Simulation summary

crystal; system; functional; remark; result
dissociation of adsorbed SiH₃CH₃ into adsorbed CH₃ and SiH₃ on mixed Co/Si-terminated CoSi(100) precovered with 20.5 cobalt atoms per nm²; cell cross-section 1.17 nm^2; harmonic transition-state theory on optB88-vdW//rev-vdW-DF2; "the same calculation in rev-vdW-DF2 missed its lab check on clean surfaces' barriers; an adsorbed state may be short-lived; the path may rise further; only an estimate, as no saddle converged; further bonds break past the saddle"; lg(k_rev/s⁻¹) at 300 °C, site-normalised, unit coverages 6.8
zircon-type HfSiO₄; boron–titanium defect pair (B_Si–Ti_Hf), charge 0, spin 1/2, about Cs symmetry, nucleus: B with 3 O at 1.40 Å, part of the defect, 2.27 Å from the atom with the most spin; PBEsol on HSE06 geometries; a lower, rearranged state exists; "¹¹B isotropic HFCC -1.51 MHz; dipolar hyperfine coupling T of ¹¹B (A∥ = a_iso + 2T) 1.16 MHz; boron-11 quadrupole coupling constant (QCC) 3.12 MHz; Voronoi spin population of the atom -0.004 electrons"
non-crystalline In–Ga–Zn oxide with [In]:[Ga]:[Zn] = 1:3:6; O atom (bonded to 1 In, 1 Ga and 1 Zn at 1.79 to 2.10 Å), melt-quench model no. 7, without defects; LAK on r²SCAN geometries; "such values missed their lab check; a learned potential made the glass"; nuclear quadrupole coupling constant C_Q of ¹⁷O 4.47 MHz
corundum (Al₂O₃); molybdenum dopant on an aluminum site (Mo_Al), spin-1/2 center with charge +2 and roughly C1 symmetry; r²SCAN on HSE06 geometries; -; "total net spin on aluminum atoms 0.02 electrons; total net spin on molybdenum atoms 0.78 electrons; total net spin on oxygen atoms 0.20 electrons"
aqueous Si(OH)F₂-OSiH₃ + H₃PO₄ reaction (Si–O cleavage, SiO₂ cluster model); plus 4 explicit H2O, etchant conc. 1 M, proceeding associatively; ωB97M-V/SMD//B3LYP-D4; this method missed its lab check; "gas-phase electronic contribution to the activation free energy at 25 °C -56.7 kJ mol⁻¹; continuum solvation correction ΔΔG_solv to the free-energy barrier at 25 °C 39.8 kJ mol⁻¹; zero-point component ΔE_ZPE of the Gibbs activation energy at 25 °C 7.2 kJ mol⁻¹; thermal enthalpy term ΔH‡_therm of the Gibbs energy of activation at 25 °C -2.0 kJ mol⁻¹; −TΔS contribution to ΔG‡ at 25 °C 59.7 kJ mol⁻¹"
subsurface interstitial B under the Si-terminated MnP-type RhSi(011) surface; axes b < a < c, 1.3 B atoms/nm², most stable site up to 2.15 Å deep; rev-vdW-DF2; metastable, as a structure with a displaced host atom lies lower; "wavenumber ν̃ of the lowest of three localised boron vibrations in a static lattice 347 cm^-1; ν_mid(B) (middle of 3 modes, fixed host) 493 cm^-1; highest of the three B normal-mode frequencies in a rigid host 552 cm^-1"
outward Cl diffusion at CoSi₂(110) (Co/Si termination); initial state: most stable subsurface site down to 2.15 Å, final state: most stable surface site, 1.2 Cl atoms nm⁻²; r²SCAN+rVV10 on rescaled rev-vdW-DF2 geometries; "not checked against measurements; metastable, as a structure with a displaced host atom lies over 1 eV lower; a lower route may have been missed; the saddle leads to a state with a displaced host atom; not the effective barrier, as the route passes a lower minimum that would trap the atom"; transition-state energy relative to the initial state, excluding zero-point energy -0.01 eV
a-GaZnO (Ga:Zn = 1:1); "O atom (neighbours Ga at 1.82 Å (which has 4 O), Ga at 1.90 Å (3 O), Zn at 1.96 Å (4 O); 3.5 Å from the defect) at an O vacancy (charge 0; the missing O was bonded to 3 Ga; nearest metals Ga at 1.5 Å, Ga at 1.9 Å, Ga at 2.1 Å, Zn at 3.2 Å and Zn at 3.6 Å)"; LAK ΔSCF on r²SCAN geometries; "not checked against measurements; a learned potential made the glass; includes a lasting rearrangement of the glass"; E_B(O 1s) − ⟨E_B(O 1s, defect-free film)⟩ -0.20 eV